Calculated properties

Q: What does rev-vdW-DF2 give for MoF3 (space group R-3c) (remark: not checked against measurements; has imaginary modes; open d shells are described poorly without a U)?
A: The harmonic enthalpy of formation at 298 K (from solid Mo and F2 gas at 1 bar) is -2.263 eV/atom.

Q: What does DFT (PBEsol) give for TiO2 in the rutile structure with Sn occupying 1 of the Ti sites in 8 formula units (biaxially strained (110) film, ε = 0%, space group C2/m) (remark: not checked against measurements)?
A: The lowest zone-center optical phonon (24-atom cell, no LO-TO splitting) is 35 cm-1 and the highest zone-center optical phonon (24-atom cell, no LO-TO splitting) is 789 cm-1.

Q: What does DD-r2SCAN give for a Mn atom occupying a Si lattice site in 4H-carborundum (hexagonal Si site, spin moment 4 μB in charge state -1 and 5 μB in charge state -2) (remark: such barriers missed their lab check, and real ones can be far lower)?
A: The classical capture barrier from the configuration-coordinate curves (electron capture at charge -1) is 0.51 eV and the Marcus capture barrier (electron capture at charge -1) is 0.60 eV.

Task: estimate the PW6B95-D3(BJ)//ωB97X-D3(BJ) result for the gas-phase reaction Si(CH3)3(NHSi(CH3)3) + SiH(NH2)3 → SiH(CH3)3 + Si(CH3)3(NHSi(NH2)3) (second reactant: a molecular model of a hydride on nitride; surface modeled: silicon nitride) (remark: not checked against measurements).
Answer: activation enthalpy at 298 K (from separated reactants, singlet path) 121.5 kJ/mol

Q: What does transition-state theory on optB88-vdW//r2SCAN+rVV10 give for WCl5 adsorbed on amorphous SiO2 with 4.1 OH per 100 Å² of surface (surface cell area 1.45 nm²) (remark: not checked against measurements; one patch of a glass that a learned potential made; the slab has a lower form)?
A: The Arrhenius activation energy of molecular desorption (250 °C) is 1.07 eV, the log10 of the rate constant of molecular desorption in s⁻¹ (150 °C) is 5.3, the log10 of the rate constant of molecular desorption in s⁻¹ (250 °C) is 7.7, the log10 of the rate constant of molecular desorption in s⁻¹ (350 °C) is 9.4 and the log10 of the rate constant of molecular desorption in s⁻¹ (450 °C) is 10.5.

Q: What does PBE0-D3(BJ)//ωB97X-D3(BJ) give for the gas-phase dissociation ZnCl(OPh) → ZnCl + OPh (remark: not checked against measurements)?
A: The bond dissociation energy at 0 K is 2.74 eV.

Q: What does HISS give for Zn on Al's site in wurtzite AlN (space group P63mc) (net spin 1 μB at charge 0 and 0 μB at charge -1) (remark: such barriers missed their lab check, and real ones can be far lower)?
A: The Marcus capture barrier (hole capture at charge -1) is 0.04 eV.

Task: estimate the r2SCAN + T-matrix and Boltzmann transport result for a Ge atom occupying an As lattice site in zinc-blende indium monoarsenide (charge state -1, free-carrier scattering neglected) (remark: this method missed its lab check on dopants that give free carriers; the defect's scattering is probably a little low; the change in the bonds probably reaches beyond the atoms calculated; the host's gap nearly or wholly closes in this functional).
Answer: lattice thermal conductivity at 300 K (1e17 defects/cm³) 24.2 W/(m K), lattice thermal conductivity at 300 K (1e18 defects/cm³) 24.1 W/(m K), lattice thermal conductivity at 300 K (1e19 defects/cm³) 23.8 W/(m K), lattice thermal conductivity at 300 K (1e20 defects/cm³) 21.6 W/(m K) and lattice thermal conductivity at 300 K (1e21 defects/cm³) 14.8 W/(m K)

Task: estimate the ωB97M-V//ωB97X-D3(BJ) result for the gas-phase reaction Hf(CH3)2Cp2 + cyclo[NHSiH2NHSiH2] → Hf(cyclo[NSiH2NHSiH2])(CH3)2Cp + CpH (second reactant: a molecular model of a silazane ring of two Si; surface modeled: silicon nitride).
Answer: Eckart tunneling factor at the highest transition state (100 °C) 3.2, Eckart tunneling factor at the highest transition state (200 °C) 2, Eckart tunneling factor at the highest transition state (300 °C) 1.6 and Eckart tunneling factor at the highest transition state (400 °C) 1.4

Q: What does r2SCAN + Boltzmann transport with a constant mean free path give for I (elemental iodine) (space group Immm) (r2SCAN-relaxed structure, a < b < c) (remark: this method missed its lab check; without dispersion, so weakly bound layers or chains may lie too far apart; the lattice has imaginary phonons at 295 K in one or more functionals; a component's sign depends on the scattering that is assumed; so anisotropic that a polycrystal's value can lie far from the mean; numerically unsure, as it hardly conducts in one direction)?
A: The ordinary weak-field Hall coefficient at 295 K (negative if electron-like) (field along a) is 12.7 ×10⁻¹⁰ m³/C, the ordinary weak-field Hall coefficient at 295 K (negative if electron-like) (field along b) is 0.074 ×10⁻¹⁰ m³/C, the ordinary weak-field Hall coefficient at 295 K (negative if electron-like) (field along c) is 2.36 ×10⁻¹⁰ m³/C and the ordinary weak-field Hall coefficient at 295 K (negative if electron-like) (averaged over directions) is 5.06 ×10⁻¹⁰ m³/C.

Task: estimate the r2SCAN+rVV10 result for Ru(EtCp)2 adsorbed on bare InP(110) (coverage 0.68 per nm², intact).
Answer: net Bader charge on the adsorbate 0.01 e and vacuum level shift on adsorption -0.73 eV

Q: What does RPBE//rev-vdW-DF2 give for SiCl2SiCl3 adsorbed on Co/Si-terminated CoSi2(110) (remark: the same calculation in rev-vdW-DF2 missed its lab check)?
A: The formation energy (against HCl(g), SiH4(g) and H2(g)) is -3.54 eV.